barium tin ruthenium oxide Ba2SnRuO6 (space group Fm-3m) by DFT (r2SCAN) -> enthalpy of formation -2.24 eV per atom
calcite-type indium borate, -1% biaxial strain in the (0001) plane by DFT-PBEsol -> (0001) out-of-plane strain 1.260 %
Mg-Ga-Bi compound Mg10GaBi (space group C2) by SevenNet-0 (machine-learned potential) -> bulk modulus B 37 GPa
NbMoReWS8 (space group Pmm2), +1% biaxial strain in the (010) plane by r²SCAN+rVV10 -> density of states within about 0.4 eV of the Fermi energy 0.317 states/eV per atom